1. K₂MgSe₄Sn (I4̄, tetragonal): DFT (PBEsol) (remark: doubtful: the cell is unstable against strain in DFT) elastic constant C11 52.33 GPa, elastic constant C12 17.94 GPa, elastic constant C13 15.16 GPa, elastic constant C33 17.98 GPa, elastic constant C44 8.36 GPa
2. Ir₂Zn₃ (R3̄m, rhombohedral): PET-MAD-S 1.6 (machine-learned potential) elastic constant C11 277.9 GPa, elastic constant C12 137.8 GPa, elastic constant C13 109.9 GPa, elastic constant C33 259.7 GPa, elastic constant C44 33.08 GPa